First-principles data

* B2Rh5Sc2V [P4/mbm], neutral antisite Rh on the vanadium sublattice, 40-atom cell, from the pure elements: PET-OMat-S (machine-learned potential) defect formation enthalpy ΔHf 0.43 eV
* Mg6TiO8 [Fm-3m], neutral Ti interstitial, 30-atom cell, from the pure elements: DFT (PBEsol) defect formation enthalpy ΔHf 0.75 eV
* AlGaIn2P4 [Pc], neutral antisite In on the P sublattice (next to 1 Al, 2 Ga and 1 In), 32-atom cell, from the pure elements: PBEsol+D3 (remark: doubtful: it includes the strain energy of another functional's geometry) defect formation enthalpy ΔHf 2.42 eV
* ordered MgS0.25Te0.75 [Pmm2], neutral Mg vacancy (next to 4 Te), 32-atom cell, from the pure elements: DFT (PBEsol) defect formation enthalpy ΔHf 3.92 eV
* CsF6LaPb [P3], neutral interstitial Li atom, 27-atom cell, from the pure elements: r²SCAN+rVV10 defect formation enthalpy ΔHf 0.16 eV
* La2Pd6Sn [P-3], neutral Pd self-interstitial, 27-atom cell, from the pure elements: HSE06 hybrid DFT (remark: doubtful: it includes the strain energy of another functional's geometry) defect formation enthalpy ΔHf 0.62 eV
* Rh2NiGa3 [P4/mmm], neutral Ni vacancy, 24-atom cell, from the pure elements: MS1 (remark: doubtful: it includes the strain energy of another functional's geometry) defect formation enthalpy ΔHf 0.48 eV
* N2SiTi4 [Cmcm], neutral antisite Ti on the Si sublattice, 42-atom cell, from the pure elements: BEEF-vdW (remark: doubtful: it includes the strain energy of another functional's geometry) defect formation enthalpy ΔHf 3.04 eV
* F6SrZn2 [P-31m], neutral F vacancy, 27-atom cell, from the pure elements: HSE06 hybrid DFT (remark: doubtful: it includes the strain energy of another functional's geometry) defect formation enthalpy ΔHf 5.77 eV
* ordered PbS0.75Se0.25 [Fmm2], neutral antisite S on the Se sublattice, 32-atom cell, from the pure elements: N12 (remark: doubtful: it includes the strain energy of another functional's geometry) defect formation enthalpy ΔHf -0.04 eV
* C4Si2Ti5W [P3m1], neutral Ti vacancy (site 3 of 5), 48-atom cell, from the pure elements: PET-OMat-S (machine-learned potential) defect formation enthalpy ΔHf 5.38 eV
* BiK2Rb [Fm-3m], neutral antisite Rb on the K sublattice, 32-atom cell, from the pure elements: DFT-LDA (remark: doubtful: it includes the strain energy of another functional's geometry) defect formation enthalpy ΔHf 0.04 eV
* CsKS [P4/nmm], neutral interstitial O atom, 24-atom cell, from the pure elements: r2SCAN meta-GGA defect formation enthalpy ΔHf -1.37 eV
* CuHgIS [Pna2_1], neutral antisite Cu on the S sublattice, 32-atom cell, from the pure elements: r²SCAN+D4 (remark: doubtful: it includes the strain energy of another functional's geometry) defect formation enthalpy ΔHf 2.28 eV
* F6PdSr [R-3], neutral Pd vacancy, 32-atom cell, from the pure elements: HSE06 hybrid DFT defect formation enthalpy ΔHf 11.16 eV
* BaCaGe2Zn2 [P-3m1], neutral antisite Ca on the Ba sublattice, 24-atom cell, from the pure elements: r2SCAN meta-GGA defect formation enthalpy ΔHf 0.24 eV